Computed values

Compound; Symmetry; Theory; Quadrupole coupling size (Pd) [MHz]; Highest NQR line (Pd) [MHz]; Field gradient Vzz (Bi) [×10²¹ V/m²]; Field gradient's asymmetry (Bi); Quadrupole coupling size (Bi) [MHz]; Highest NQR line (Bi) [MHz]
Ba-Pd-Bi compound BaPd2Bi; Pmmn; r2SCAN+rVV10; 190; 56.6; -22.1; 0.31; 225; 37.2